First-principles data

| compound | symmetry | system | functional | remark | electron effective mass [m_0] |
|---|---|---|---|---|---|
| Pt2Pd2Se4Te3S | - | 2D sheet | DFT (PBE) | doubtful | 0.89 |
| beta-GaSe | P63/mmc | sheet, 1 layer | PBE+D3(BJ) | - | 0.16 |
| AlIn3P2As2 | P1 | - | DFT (PBE) | - | 0.04 |
| Y2ScIn3N6 (yttrium scandium indium nitride) | No. 6 | - | r2SCAN meta-GGA | - | 0.30 |
| ordered Sn0.5Si0.5O2 | No. 4 | - | PBE+D3(BJ) | - | 0.53 |
| ordered W0.5Mo0.5O3 | No. 6 | 2D sheet, 1 layer | DFT-LDA | - | 0.47 |
| MoSeTe | P-3m1 | sheet, 4 layers | DFT-LDA | - | 0.59 |
| Ga3BP4 | No. 215 | - | DFT (PBEsol) | - | 0.28 |
| Ba4HfZrSn2O12 | No. 139 | - | DFT (PBEsol) | - | 0.29 |
| Ba2CaPbTi4O12 | No. 107 | - | optB88-vdW | doubtful | 0.64 |
| NaH4PO5 | No. 11 | - | SCAN | - | 0.51 |
| ordered CuBr0.25Cl0.75 | No. 215 | - | GFN1-xTB (tight binding) | - | 0.39 |